| compound | space group | case | functional | remark | result |
|---|---|---|---|---|---|
| reaction Rh(C2H4)2(acac)* → Rh(C2H4)(acac)* + C2H4* on Rh(111) precovered with 10.2 H per nm² | - | 1.57 nm² cell, acac: acetylacetonate | harmonic transition-state theory on RPBE//rev-vdW-DF2 | DFT didn't follow the whole path; may be too fast, as any rise to the separated fragments isn't counted; the reactant is unbound in this method, so this means little | log10 of the forward rate coefficient in s⁻¹ at 200 °C 10.8; log10 of the forward rate coefficient in s⁻¹ at 300 °C 11.5; log10 of the forward rate coefficient in s⁻¹ at 400 °C 11.9 |
| gas-phase abstraction Cu(P(CH3)3)Cp + CH3 → Cu(P(CH2)(CH3)2)Cp + CH4 | - | - | ωB97M-V//ωB97X-D3(BJ) | this method missed its lab check on transition metals' reaction enthalpies | ΔH_rxn at 298 K -17.1 kJ mol⁻¹; reaction Gibbs free energy (T = 100 °C, p = 1 bar) -19.3 kJ mol⁻¹; reaction Gibbs free energy (T = 200 °C, p = 1 bar) -19.8 kJ mol⁻¹; reaction Gibbs free energy (T = 300 °C, p = 1 bar) -20.2 kJ mol⁻¹; reaction Gibbs free energy (T = 400 °C, p = 1 bar) -20.5 kJ mol⁻¹ |
| gaseous LaCl2(NCO) | - | name: dichloro(isocyanato)lanthanum | G0W0@ωB97X-D3(BJ)//ωB97X-D3(BJ) | not checked against measurements | ionization energy of occupied level 1, counted from the highest, degenerate levels grouped 10.8 eV; ionization energy of occupied level 2, counted from the highest, degenerate levels grouped 11.5 eV; ionization energy of occupied level 3, counted from the highest, degenerate levels grouped 11.8 eV; ionization energy of occupied level 4, counted from the highest, degenerate levels grouped 12.1 eV; ionization energy of occupied level 5, counted from the highest, degenerate levels grouped 12.3 eV; ionization energy of occupied level 6, counted from the highest, degenerate levels grouped 15.1 eV |
| missing O atom with Se added, near the boundary of amorphous Al₂O₃ on amorphous InGaZnO₄ | - | within non-crystalline InGaZnO₄, 0.2 Å from interface no. 1 | HSE06 hybrid DFT | one site in one model | net spin magnetic moment in charge state +1 1 μB; nearest-neighbour distance of the Se atom (Se–Ga), q = +1 2.356 angstrom; IAO-based partial atomic charge on Se at total charge +1 -0.13 e; largest atomic Hirshfeld spin population, on Se, charge state +1 0.52 μB |
| clean RuAl(110) surface | - | ordered monolayer of the amine C10H6F17N (R-NH2 → RNH2*, R = 1H,1H,2H,2H-perfluorodecyl) | rev-vdW-DF2 | not checked against measurements; r2SCAN+rVV10's magnetism here may be an artefact; a small difference, which magnifies errors | grafting energy per additional molecule between grafting densities of 2.28 and 2.66 nm⁻² (negative = favourable) -1.2 eV; grafting energy per additional molecule between grafting densities of 2.66 and 3.19 nm⁻² (negative = favourable) -1.9 eV |
| SiH2I adsorbed on Si-terminated C54-TiSi2(111) precovered with 10.3 Cl per nm² | - | 1.36 nm² cell | rev-vdW-DF2 | the surface itself rearranges; the layer rearranges into a lower form than its reference; the layer has a lower arrangement that the search missed; may include a further rebuilding of the surface | net charge of the adsorbed species by Bader analysis 0.16 e; change in work function due to adsorption -0.01 eV; highest harmonic wavenumber of the adsorbate 2181 1/cm |
| amorphous mixed oxide of indium, gallium and zinc in the atomic proportions 3:2:1 | - | O atom (bonded to 2 In and 1 Ga; to 2 In and 2 Ga without the defect; 2.90 Å from the defect) at interstitial H (charge -1; as a hydroxyl; nearest metals Zn at 2.2 Å, Zn at 2.4 Å, Zn at 2.5 Å, In at 3.0 Å and In at 3.1 Å) | r2SCAN meta-GGA | not checked against measurements; a learned potential made the glass; the structure isn't a minimum in HSE06; it may ionize in a larger cell; metals trap two of the electrons, and in HSE06 such forms are almost never as stable as charge +1; without the cell's charged background, about 0.2 eV higher per unit of positive charge; with the core hole its sign may differ | initial-state O 1s binding energy relative to the average for oxygen in the defect-free film -0.22 eV; O 1s BE shift (initial state only, same atom, defective minus pristine) -0.36 eV |
| reaction ZrCp2Cl2* + Si* → ZrCp2Cl* + SiCl* on Si-terminated ZrSi2(021) (axes c < a < b) | - | - | r2SCAN+rVV10//rev-vdW-DF2 | this method puts whole depositions too far uphill | ΔEr (each adsorbed species calculated separately) 0.00 eV |
| Mo3Si | Pm-3n | Sb on Si's site | optB86b-vdW on r2SCAN geometries | not checked against measurements | solution energy of Sb relative to bulk Sb and bulk Si 1.90 eV |
| amorphous InGaZnO₄ generated with a cooling rate of 3 K/ps | - | Ga atom (neighbours O at 1.80, 1.83 and 1.83 Å; H at 1.70 Å; nearest metal Zn at 3.16 Å; 1.7 Å from the defect) at an O vacancy holding one H (charge +1; as H on metal; the missing O was bonded to 1 In, 1 Ga and 1 Zn; nearest metals Ga at 1.9 Å, Zn at 1.9 Å, In at 2.2 Å, Ga at 3.5 Å and Ga at 3.5 Å) | LAK ΔSCF on r2SCAN geometries | not checked against measurements; a learned potential made the glass; without the cell's charged background, about 0.2 eV higher per unit of positive charge | ΔEB(Ga 2p) with respect to the pristine-film Ga average 0.61 eV |
| OH-terminated α-cristobalite SiO₂(101), 4.9 single SiOH/nm² | - | reaction O-H* + Co(iPr-amd)2 → O-Co(iPr-amd)* + HiPr-amd (first ligand exchange; iPr-amd = N,N'-diisopropylacetamidinato), A = 1.63 nm² per surface cell | HSE06-D3(BJ)//r2SCAN+rVV10 | not checked against measurements; its electronic state is in doubt | adsorption energy before reaction, E(adsorbed) − E(separated) -1.03 eV |
| hexagonal Ru | P6₃/mmc | decohesion at a (0001) layer of zirconium atoms substituting for ruthenium, 3.95 Zr atoms/nm² (1 per 4 primitive surface cells), charge-neutral supercell, cleaved between atomic layers 2.13 Å apart | r2SCAN+rVV10 on r2SCAN geometries | not checked against measurements | change in rigid work of separation per Zr atom relative to the pure crystal -0.76 eV; rigid-block cohesive strength estimated at the separation of maximum traction in r2SCAN 37.7 GPa; relative change in peak traction compared with the pure crystal, estimated at the r2SCAN peak opening -10.3 % |
| S on As's site in free-standing monolayer arsenene (buckled honeycomb) | - | - | dielectric-dependent range-separated hybrid r2SCAN | - | stable charge state at midgap Fermi level 0.00 e; largest stable q (signed) 1 e; stable charge state, min. -1 e |
| an As dangling bond (backed by one As, one Ga and one In) with O in place of the As near the interface of Al2O3 on As-terminated In0.5Ga0.5As(001) | - | 1.3 Å into the In0.5Ga0.5As from interface 2, the lower As-terminated (001) face of In0.5Ga0.5As against Al2O3 | TASK | one site in one model; one charge is only metastable; the defect moves or rebonds away from this site; the same calculation in HSE06 missed its lab check | +2/0 trap level above the In₀.₅Ga₀.₅As valence band edge -1.03 eV; 0/-1 trap level above the In₀.₅Ga₀.₅As valence band edge -0.24 eV |
| amorphous InZnO_x (In/Zn = 5/1) | - | O atom (neighbours In at 2.08 Å (which has 4 O), In at 2.20 Å (5 O), In at 2.23 Å (5 O), In at 2.23 Å (6 O); 2.69 Å from the defect) at an O vacancy holding one H (charge +1; as H on metal; the missing O was bonded to 2 In and 2 Zn; nearest metals Zn at 1.9 Å, In at 2.2 Å, In at 2.3 Å, Zn at 2.7 Å and In at 3.8 Å) | r2SCAN meta-GGA | such values missed their lab check; a learned potential made the glass | ¹⁷O quadrupole coupling C_Q (eQV_zz/h) 1.75 MHz; asymmetry parameter η of the electric field gradient tensor 0.72 |
| o-HfO₂ | Pca2₁ | interstitial O, total spin moment of 0 μB in the +2 charge state and 1 μB in the +1 charge state, with a metastable structure in the +2 charge state | DD-r2SCAN | a lower electronic state was found; one charge is never the lowest (negative U); one vibration describes it poorly; such values missed their lab check | Huang–Rhys factor on the q = +2 potential energy surface, starting from the q = +1 structure 27; effective phonon energy ħΩ in charge state +2, along the +2/+1 configuration coordinate 52 meV; Huang–Rhys factor on the q = +1 potential energy surface, starting from the q = +2 structure 170; effective phonon energy ħΩ in charge state +1, along the +2/+1 configuration coordinate 26 meV; spectral width of the emission at T = 0 K (e⁻ capture, initial q = +2) 1.04 eV |